At the r2SCAN level, monoclinic Pt7Ag4 in Cm, monoclinic shows a Pt 5d partial density of states at the Fermi level per eV per Pt atom of 1.16 and an Ag 4d partial density of states at the Fermi level per eV per Ag atom of 0.11.
At the r2SCAN level, orthorhombic Sc3AuSi3 in Pnma, orthorhombic shows a Sc 3d partial density of states at the Fermi level per eV per Sc atom of 0.51, an Au 5d partial density of states at the Fermi level per eV per Au atom of 0.050 and a Si 3p partial density of states at the Fermi level per eV per Si atom of 0.085.
According to r2SCAN, orthorhombic LiSr2InGe2 in Pnma, orthorhombic has a Sr 4d partial density of states at the Fermi level per eV per Sr atom of 0.006, an In 5s partial density of states at the Fermi level per eV per In atom of 0.004, an In 5p partial density of states at the Fermi level per eV per In atom of 0.004, a Ge 4s partial density of states at the Fermi level per eV per Ge atom of 0.001 and a Ge 4p partial density of states at the Fermi level per eV per Ge atom of 0.012.
According to r2SCAN, cubic Ba3CaAu in Pm-3m, cubic has a Ba 5d partial density of states at the Fermi level per eV per Ba atom of 0.73, a Ca 3d partial density of states at the Fermi level per eV per Ca atom of 0.50 and an Au 5d partial density of states at the Fermi level per eV per Au atom of 0.025.
At the r²SCAN+rVV10 level, orthorhombic BaAlAs2 in Immm, orthorhombic shows a Ba 5d partial density of states at the Fermi level per eV per Ba atom of 0.075, an Al 3p partial density of states at the Fermi level per eV per Al atom of 0.045, an As 4s partial density of states at the Fermi level per eV per As atom of 0.016 and an As 4p partial density of states at the Fermi level per eV per As atom of 0.41.
At the r2SCAN level, tetragonal WFeRh2 in I4/mmm, tetragonal shows a W 5d partial density of states at the Fermi level per eV per W atom of 0.56, a Fe 3d partial density of states at the Fermi level per eV per Fe atom of 0.75 and a Rh 4d partial density of states at the Fermi level per eV per Rh atom of 0.34.
At the r2SCAN level, LaIrPtGa5 in Imm2 shows a La 5d partial density of states at the Fermi level per eV per La atom of 0.32, a La 4f partial density of states at the Fermi level per eV per La atom of 0.12, an Ir 5d partial density of states at the Fermi level per eV per Ir atom of 0.39, a Pt 5d partial density of states at the Fermi level per eV per Pt atom of 0.16, a Ga 4s partial density of states at the Fermi level per eV per Ga atom of 0.039 and a Ga 4p partial density of states at the Fermi level per eV per Ga atom of 0.21.
According to r2SCAN, hexagonal CaY3 in P-6m2, hexagonal has a Ca 3d partial density of states at the Fermi level per eV per Ca atom of 0.36 and an Y 4d partial density of states at the Fermi level per eV per Y atom of 0.68.
At the r2SCAN level, orthorhombic CuCrRhSe4 in Imma, orthorhombic shows a Cu 3d partial density of states at the Fermi level per eV per Cu atom of 0.35, a Cr 3d partial density of states at the Fermi level per eV per Cr atom of 0.19, a Rh 4d partial density of states at the Fermi level per eV per Rh atom of 0.47 and a Se 4p partial density of states at the Fermi level per eV per Se atom of 0.47.
According to r2SCAN, ZrNb2B6 in P6/mmm has a Zr 4d partial density of states at the Fermi level per eV per Zr atom of 0.32, a Nb 4d partial density of states at the Fermi level per eV per Nb atom of 0.69 and a B 2p partial density of states at the Fermi level per eV per B atom of 0.086.
At the r2SCAN level, orthorhombic Zr2Ir2Ga in Immm, orthorhombic shows a Zr 4d partial density of states at the Fermi level per eV per Zr atom of 1.01, an Ir 5d partial density of states at the Fermi level per eV per Ir atom of 0.37, a Ga 4s partial density of states at the Fermi level per eV per Ga atom of 0.057 and a Ga 4p partial density of states at the Fermi level per eV per Ga atom of 0.41.
According to r2SCAN, rhombohedral YNi2RuGa4 in R-3m, rhombohedral has an Y 4d partial density of states at the Fermi level per eV per Y atom of 0.52, a Ni 3d partial density of states at the Fermi level per eV per Ni atom of 0.46, a Ru 4d partial density of states at the Fermi level per eV per Ru atom of 0.66, a Ga 4s partial density of states at the Fermi level per eV per Ga atom of 0.032 and a Ga 4p partial density of states at the Fermi level per eV per Ga atom of 0.23.
According to r2SCAN, antiperovskite Co3PdN has a Co 3d partial density of states at the Fermi level per eV per Co atom of 0.99, a Pd 4d partial density of states at the Fermi level per eV per Pd atom of 0.59 and a N 2p partial density of states at the Fermi level per eV per N atom of 0.12.
At the r2SCAN level, orthorhombic Sc3HfIn4 in Pmma, orthorhombic shows a Sc 3d partial density of states at the Fermi level per eV per Sc atom of 0.80, a Hf 5d partial density of states at the Fermi level per eV per Hf atom of 0.77, an In 5s partial density of states at the Fermi level per eV per In atom of 0.019 and an In 5p partial density of states at the Fermi level per eV per In atom of 0.17.
According to r2SCAN, tetragonal NdPt2Ge2 in I4/mmm, tetragonal has a Nd 5d partial density of states at the Fermi level per eV per Nd atom of 0.67, a Pt 5d partial density of states at the Fermi level per eV per Pt atom of 0.45, a Ge 4s partial density of states at the Fermi level per eV per Ge atom of 0.060 and a Ge 4p partial density of states at the Fermi level per eV per Ge atom of 0.32.
At the r2SCAN level, monoclinic TaPd8Au2 in C2/m, monoclinic shows a Ta 5d partial density of states at the Fermi level per eV per Ta atom of 0.50, a Pd 4d partial density of states at the Fermi level per eV per Pd atom of 0.21 and an Au 5d partial density of states at the Fermi level per eV per Au atom of 0.087.
According to r2SCAN, Sr2AgSi3 in Fddd has a Sr 4d partial density of states at the Fermi level per eV per Sr atom of 0.21, an Ag 4d partial density of states at the Fermi level per eV per Ag atom of 0.020 and a Si 3p partial density of states at the Fermi level per eV per Si atom of 0.18.
According to r2SCAN, trigonal Zr2Ni3CuIn2 in P3m1, trigonal has a Zr 4d partial density of states at the Fermi level per eV per Zr atom of 0.72, a Ni 3d partial density of states at the Fermi level per eV per Ni atom of 0.46, a Cu 3d partial density of states at the Fermi level per eV per Cu atom of 0.11, an In 5s partial density of states at the Fermi level per eV per In atom of 0.015 and an In 5p partial density of states at the Fermi level per eV per In atom of 0.42.
At the r2SCAN level, tetragonal Zr2In5 in P4/mbm, tetragonal shows a Zr 4d partial density of states at the Fermi level per eV per Zr atom of 1.09, an In 5s partial density of states at the Fermi level per eV per In atom of 0.015 and an In 5p partial density of states at the Fermi level per eV per In atom of 0.26.
According to r2SCAN, orthorhombic Sr3Au4Ga4 in Immm, orthorhombic has a Sr 4d partial density of states at the Fermi level per eV per Sr atom of 0.51, an Au 5d partial density of states at the Fermi level per eV per Au atom of 0.096, a Ga 4s partial density of states at the Fermi level per eV per Ga atom of 0.063 and a Ga 4p partial density of states at the Fermi level per eV per Ga atom of 0.68.
At the r2SCAN level, tetragonal Ni2Rh4IrPt in P4/mmm, tetragonal shows a Ni 3d partial density of states at the Fermi level per eV per Ni atom of 1.21, a Rh 4d partial density of states at the Fermi level per eV per Rh atom of 1.26, an Ir 5d partial density of states at the Fermi level per eV per Ir atom of 0.84 and a Pt 5d partial density of states at the Fermi level per eV per Pt atom of 0.96.
At the r2SCAN level, tetragonal FeRh4CuIn2 in P4/mmm, tetragonal shows a Fe 3d partial density of states at the Fermi level per eV per Fe atom of 0.27, a Rh 4d partial density of states at the Fermi level per eV per Rh atom of 0.37, a Cu 3d partial density of states at the Fermi level per eV per Cu atom of 0.27, an In 5s partial density of states at the Fermi level per eV per In atom of 0.024 and an In 5p partial density of states at the Fermi level per eV per In atom of 0.12.
At the r2SCAN level, Sc14MgZr in Amm2 shows a Sc 3d partial density of states at the Fermi level per eV per Sc atom of 0.77 and a Zr 4d partial density of states at the Fermi level per eV per Zr atom of 1.14.
At the r2SCAN level, monoclinic Zr4Nb2C3As3 in C2/c, monoclinic shows a Zr 4d partial density of states at the Fermi level per eV per Zr atom of 0.41, a Nb 4d partial density of states at the Fermi level per eV per Nb atom of 0.56, a C 2p partial density of states at the Fermi level per eV per C atom of 0.078, an As 4s partial density of states at the Fermi level per eV per As atom of 0.012 and an As 4p partial density of states at the Fermi level per eV per As atom of 0.17.